Calculated properties

[GGA-PBEsol] hydroxylated monoclinic HfO2(-111) with terminal and bridging OH densities of 2.3 and 2.3 nm⁻² respectively, band of the antisymmetric Si-C stretch of CH3 bonded to Si (mixed with the rock of CH3 bonded to Si; 2 modes per cell) at the reacting site after the step O-H* + SiMe3(NMe2) → O-SiMe3* + HNMe2, 1.3 nm² cell (remark: the product may have lower forms): d_avg of the bonds involved in the stretching mode = 1.869 angstrom
[rev-vdW-DF2 on r2SCAN+rVV10 geometries] LaAlO3 in the amorphous state, one N2 molecule, at one cell's bottleneck, centred 1.47 Å from the nearest atom of the undisturbed glass, closest contact N to O 2.46 Å (remark: not checked against measurements; a learned potential made the glass; bonds of the glass change; the gas only turns or shifts at the saddle; one of the path's saddles is unconfirmed, so the barrier may be too low; a lower path may be missing): activation energy of permeability (peak of the lowest-barrier path across the glass, gas-phase reference) = 2.81 eV, migration energy E_m (deepest site to the peak of the lowest-barrier path across the glass) = 2.12 eV
[r2SCAN+rVV10] rearranged form of bare C54-TiSi2(001), after adsorbing 15.3 N per nm², 1.57 nm² cell (remark: a rebuilt layer, which a real surface needn't reach): mean Bader charge of added N bonded to 2 Si and 1 Ti = -2.16 e, average N–Ti bond distance of added N atoms bonded to 2 Si and 1 Ti = 2.009 angstrom, mean d(N–Si) for added N coordinated to 2 Si and 1 Ti = 1.713 angstrom
[rev-vdW-DF2] the reaction Ni(EtCp)2(g) + 2 SiH3N(CH3)2(g) → NiSi2(s) + 2 cyclo[C(CHCH3)CHCHCHCH](g) + 2/7 cyclo[C(CCH2)CHCHCHCH](g) + 2 HCN(g) + 57/7 H2(g) (remark: this method missed its lab check, putting depositions too far uphill): reaction energy from total electronic energies = 6.09 eV, Gibbs free energy change at 200 °C for gaseous reactants and products each at 1 bar = -1.10 eV, Gibbs free energy change at 300 °C for gaseous reactants and products each at 1 bar = -2.30 eV, Gibbs free energy change at 400 °C for gaseous reactants and products each at 1 bar = -3.52 eV
[HSE06 on r2SCAN+rVV10 geometries] P42/nmc tetragonal ZrO2, Mg on 6.25% of cation sites, compensating O vacancies on 3.12% of O sites, clamped to the polar phase's (111) plane at 0% biaxial strain, in its own lowest orientation, one quasi-random Zr30Mg2O62 cell (remark: the same calculation in r2SCAN+rVV10 missed its lab check): energy relative to the polar orthorhombic Pca2_1 film = -6.1 meV per formula unit
[B3LYP-D4/C-PCM] intermediate in the aqueous cleavage of the Si-Br bond of Si(SiH3)3-Br (a cluster model of silicon after a halogen's etch) by acid hydrolysis with H3O⁺, 4 further explicit waters, etchant at 1 mol/L, associative path; at this point: adduct: Si–Br(leaving group) distance = 2.743 angstrom, Si-O bond length (entering group) = 1.929 angstrom, angle between the newly bound group and the leaving group at the reaction center = 178 °
[transition-state theory with Eckart tunneling on PW6B95-D3(BJ)//ωB97X-D3(BJ)] Rh(Me-amd)(CO)2(g) + O(g) → Rh(CH3NC(CH3)NCH2)(CO)2(g) + OH(g), Me-amd: N,N'-dimethylacetamidinate (remark: not checked against measurements; in ωB97M-V at 300 °C it's limited by collisions, so only an upper bound; overstated, as the saddle lies below the reactants; the pair may be trapped as a complex): log₁₀ of the second-order rate constant (cm³ molecule⁻¹ s⁻¹) in the infinite-pressure limit at 100 °C = -9.2, log₁₀ of the second-order rate constant (cm³ molecule⁻¹ s⁻¹) in the infinite-pressure limit at 200 °C = -9.2, log₁₀ of the second-order rate constant (cm³ molecule⁻¹ s⁻¹) in the infinite-pressure limit at 300 °C = -9.2, log₁₀ of the second-order rate constant (cm³ molecule⁻¹ s⁻¹) in the infinite-pressure limit at 400 °C = -9.3
[r²SCAN] amorphous Ga-Zn oxide (Ga:Zn = 1:1), O atom (bonded to 2 Ga and 2 Zn; 3.57 Å from the defect) at an O vacancy holding two H (charge +2; as one H on metal and a hydroxyl; the missing O was bonded to 2 Ga and 1 Zn; nearest metals Ga at 1.5 Å, Zn at 2.4 Å, Ga at 2.5 Å, Zn at 3.1 Å and Zn at 3.3 Å) (remark: such values missed their lab check; a learned potential made the glass): ¹⁷O C_Q = 2.41 MHz, electric field gradient asymmetry parameter = 0.59
[HISS] interstitial O at the interface between SiO2 and Si0.75Ge0.25(001) strained to the Si lattice, 0.9 Å into the Si0.75Ge0.25 from interface 2, bonded to 2 Si at charge 0, Fermi level at the VBM of Si0.75Ge0.25, against O2 molecules (remark: one site in one model; the defect moves or rebonds away from this site; not checked against measurements): defect formation energy in charge state 0 = -3.98 eV
[HSE] O_i near the Al2O3/4H-SiC(0001) interface, 5.0 Å into the 4H-SiC from interface 2, the C face, (000-1), of 4H-SiC against Al2O3, bonded to 1 C + 2 Si at charge +2, bonded to 3 Si at charge -2 (remark: one site in one model; this method missed its lab check): isotropic C-13 hyperfine coupling of the atom with the largest spin density, charge state +1 = 78.3 MHz
[RPBE on rescaled r2SCAN geometries] rhenium (P6_3/mmc, No. 194), freestanding (10-11) thin film (t = 1.9 nm), 18 atomic layers, both faces Re-terminated and cut 0.35 Å above the next layer (remark: not checked against measurements): E − E_bulk per atom at 0 K = 0.309 eV atom⁻¹, excess energy per unit nominal surface area at 0 K = 3.13 J/m^2
[HSE06-D3(BJ)//r2SCAN+rVV10 with a CCSD(T) cluster correction] α-cristobalite SiO2(101) with 4.9 single silanols per nm², reaction O-InMe2* + H2O2 → O-InMe(OMe)* + H2O (oxidant's insertion; following O-H* + InMe3 → O-InMe2* + CH4; the grafted In is bonded to one O and one OH of the surface), 1.63 nm² cell (remark: not checked against measurements; a higher saddle may lie on the way; other bonds change too; the path ends above the lowest product, and the step's own rise may be far lower): overall barrier height including desorption, max(E_j − E_i) over all states i and later states j = 1.55 eV
[r²SCAN] In-Ga-O in the amorphous phase (In:Ga at. ratio 1:1), 16 O atoms (those within 4 Å of the defect) at an O vacancy with one H 3.0 Å away (charge +1; as H on metal; the missing O was bonded to 2 In and 2 Ga; the metals nearest to the vacant site are In at 2.2 Å, Ga at 2.4 Å, Ga at 2.4 Å, In at 2.8 Å and Ga at 3.4 Å) (remark: not checked against measurements; a learned potential made the glass; without the cell's charged background, about 0.2 eV higher per unit of positive charge): average initial-state O 1s BE shift vs. the same atoms in the defect-free cell = -0.03 eV
[LAK on r2SCAN+rVV10 geometries] 2H-phase WS2 (P63/mmc) with 6.25% substitution of Sb for S (dopant density 2.3×10²¹ cm⁻³), bulk layered crystal, periodic array of neutral dopants, at the undoped r2SCAN+rVV10 lattice, no spin-orbit coupling (remark: not checked against measurements; its carriers are neither clearly free nor bound): doping-induced shift of the lowest level of the split conduction band edge (minority spin) = 0.006 eV, spectral weight of the lowest level of the split conduction band edge (minority spin) = 71 %, ΔE_CBM (doped − undoped, 2nd-lowest sublevel, minority spin) = 0.133 eV, spectral weight of the next-to-lowest minority-spin level formed by the splitting of the bottom of the conduction band = 19 %
[r2SCAN+rVV10] polar orthorhombic (Pca21) ZrO2, (101) film at +2% biaxial strain, uniform polarization reversal with the polar and spacer layers swapping roles (remark: not checked against measurements): ΔE_sw (switching barrier) = 26.4 meV per formula unit, spontaneous polarization P_s (half the switched charge along c) = 47.4 μC/cm², P_s along the film normal = 33.5 μC/cm²
[LDA] Ti-doped polar orthorhombic HfO2 (Pca2₁) with Ti on 6.25% of cation sites, clamped to the polar phase's (001) plane at 0% biaxial strain, in its own lowest orientation, one quasi-random Hf30Ti2O64 cell (remark: not checked against measurements): energy relative to the polar orthorhombic Pca2_1 film = 0.0 meV per formula unit
[r2SCAN+rVV10] a free-standing (001) film of 6 cation layers cut from monoclinic (P21/c) ZrO2, 2×1 cell, bare, doped with 1 La for Zr and 1 F for O per 54 Å² cell, dopants in the second cation layer (remark: not checked against measurements; the k-mesh can miss a band edge): ionisation energy at the face closer to the dopants = 8.23 eV, ionization energy at the surface far from the dopants = 7.87 eV, χ (dopant-side surface) = 4.17 eV, depth of the conduction band minimum below the vacuum level of the far face = 3.82 eV, calculated band gap E_g (counting any surface states) = 4.05 eV
[rev-vdW-DF2 on r2SCAN+rVV10 geometries] amorphous carbon hydrogenated to 36 at.% H (model composition C96H54), reaction C-C + HBr → C-Br + H-C of one molecule with one C-C bond, at one 1.58 Å bond picked for a low transition state, with the attacked C bonded to 1 H and 2 C, and the leaving C to 4 C at angles of 91°, 113° and 133° to the bond (remark: not checked against measurements; the glass is a bond-switching model): initial-state energy (molecule next to the bond) referenced to the free gas and the bare glass = -0.50 eV
[GGA-PBEsol] polar orthorhombic (Pca21) HfO2 with Y on 6.25% of the cation sites and compensating vacancies on 1.56% of the O sites, (111) film at -3% biaxial strain, one quasi-random Hf30Y2O63 cell, uniform polarization reversal through the tetragonal structure (remark: the same calculation in r2SCAN+rVV10 missed its lab check; real films switch at far lower fields): E_c (intrinsic, max. path slope, forward) = 5.9 MV/cm, intrinsic coercive field for backward switching, from the steepest slope of the energy path = 7.7 MV/cm
[rev-vdW-DF2] bare tetragonal SrTiO3(001), TiO2-ended, ordered monolayer of the sulfonic acid C8H18O3S (R-SO3H → RSO3* + H*, R = octyl, H* on a surface anion), 4.95 molecules per nm², 3 per cell (remark: this kind of calculation missed its lab check; such changes were mostly too negative): ΔWF upon coating (vacuum-level offset, band bending not included) = -0.36 eV
[r2SCAN+rVV10//rev-vdW-DF2] the reaction cyclo[C(CH3)(SiH3)CHCHCHCH]* → (MeCp)* + SiH3* on Si-terminated ZrSi2(021) (axes c < a < b) (remark: the same calculation in rev-vdW-DF2 missed its lab check): forward activation barrier from the adsorbed reactant = 0.63 eV, energy of the activated complex relative to the reactant in the gas phase = -0.83 eV
[r2SCAN+rVV10] amorphous SiBCN with 8% H (modelled as Si28B24N54C8H10), one NO molecule, at one cell's bottleneck, centred 1.73 Å from the nearest atom of the undisturbed glass, closest contact O to H 2.03 Å (remark: not checked against measurements; the glass is a bond-switching model; the search can miss sites where the gas takes an electron or reacts; for the intact gas, which may also react with the glass; what the saddle joins is unconfirmed; the barrier is only a lower bound for its path; the top is approximate, as no saddle converged): activation energy of permeability (peak of the lowest-barrier path across the glass, gas-phase reference) = 0.10 eV, migration energy E_m (deepest site to the peak of the lowest-barrier path across the glass) = 0.60 eV, zero-point energy correction to the permeation barrier = 0.04 eV
[TASK on r2SCAN geometries] MgZnO2 (Pmc2₁) with In replacing 3.12% of the Mg atoms, a dopant density of 6.6×10²⁰ cm⁻³, ordered alloy, periodic array of neutral dopants, at the undoped r2SCAN lattice, no spin-orbit coupling (remark: not checked against measurements): Bloch character of the unfolded band at the Fermi energy = 63 %, In band character at E_F = 18 %, contribution of the replaced host atom to the band at the Fermi surface before doping = 0.3 %
[r2SCAN ΔSCF on HSE06 geometries] amorphous Hf0.5Zr0.5O2 on amorphous SiO2, O atom (bonded to 3 Zr at 2.02 to 2.09 Å; 2.3 Å from the defect's centre; 5.2 Å into the amorphous Hf0.5Zr0.5O2 from the interface) at an O vacancy (charge 0; 5.6 Å into the amorphous Hf0.5Zr0.5O2 from the interface) in a stack (remark: atoms' shifts narrowly missed their lab check; one small model of the interface; includes a wider rearrangement of the stack): O 1s core-electron binding energy shift (ΔCEBE), zeroed at the interior average of the amorphous Hf0.5Zr0.5O2 film without the defect = -0.04 eV
[HSE06 ΔSCF on r2SCAN+rVV10 geometries] bare zinc-blende ZnS(110), C atom (bonded to H and 2 C; one of 5 alike) of intact adsorbed aniline, coverage 0.82 per nm² (remark: its lab check passed, but had no case like this): C 1s core-level binding energy (CLBE, from the surface's pre-adsorption vacuum level, aligned to one measured peak) = 290.20 eV
[r²SCAN] single layer PbSnS2 of SnS type (upper: Sn and S, lower: Pb and S), in a form with no polar shift, on its own relaxed lattice (remark: not checked against measurements): energy measured from that of the polar phase = 34.00 meV per 4-atom cell
[r²SCAN] polar orthorhombic (Pca21) Hf0.5Zr0.5O2 with Ge on 6.25% of the cation sites and Ti on 6.25% of the cation sites, stress-free, one quasi-random Hf14Zr14Ge2Ti2O64 cell, uniform polarization reversal through the tetragonal structure (remark: not checked against measurements): ΔE_sw (switching barrier) = 21.3 meV per formula unit, relative energy of the reversed state (initial state = 0, dopants not redistributed) = 9.3 meV per formula unit, spontaneous polarization P_s (half the switched charge along c) = 35.9 μC/cm²
[r2SCAN + one-dimensional multiphonon theory with HSE06 coupling] hafnium silicate (I4_1/amd, No. 141), Ge(Hf), net spin 0 μB at charge 0 and 1 μB at charge -1 (remark: one charge is never the lowest (negative U); other routes probably dominate; such values missed their lab check badly, and real capture can be far faster): direct NMP hole capture cross section, 300 K, charge state -1 = 3.9e-23 cm²
[rev-vdW-DF2] bond scission in SiF3I* yielding SiF2I* + F* on Si-terminated HfSi(210) (axes chosen so that b < c < a) (remark: not checked against measurements): reaction energy at infinite separation of the adsorbed species = -1.49 eV
[PW6B95-D3(BJ)//ωB97X-D3(BJ)] the reactant complex of the gas-phase protolysis MoF5 + H2O2 → Mo(OOH)F4 + HF, doublet (remark: not checked against measurements): relative enthalpy at 298 K (vs. separated reactants) = -75.0 kJ mol⁻¹
[r2SCAN+rVV10] P42/nmc tetragonal Hf0.75Zr0.25O2, Gd on 6.25% of cation sites, compensating O vacancies on 1.56% of O sites, stress-free, one quasi-random Hf23Zr7Gd2O63 cell (remark: not checked against measurements): shortest pseudocubic lattice parameter = 5.075 angstrom, intermediate pseudo-cubic cell parameter = 5.091 angstrom, longest pseudocubic lattice parameter = 5.165 angstrom
[HSE] O vacancy with added F near the Al2O3/GaN(0001) interface, 1.1 Å into the amorphous Al2O3 from interface 2, the N face, (000-1), of GaN against Al2O3 (remark: one site in one model; the defect moves or rebonds away from this site; not checked against measurements): E_bind(F) referenced to F interstitial 5.2 Å deep in a-Al2O3, E_F = (E_V + E_C)/2 of GaN, positive for binding = 3.11 eV, F binding energy, E_F at the bottom of the GaN conduction band, reference interstitial F 5.2 Å into amorphous Al2O3, positive when bound = -0.10 eV